Computed values

Task: estimate the B3LYP-D4/C-PCM with no outer waters result for aqueous [CrF3(H2O)3] (octahedral, quartet) (remark: a structure keeps a stray imaginary mode).
Answer: shortest Cr–F bond length 1.861 Å, Cr–F bond length (max) 1.881 Å, shortest Cr–OH2 bond length 2.054 Å and maximum Cr–O distance to coordinated water 2.087 Å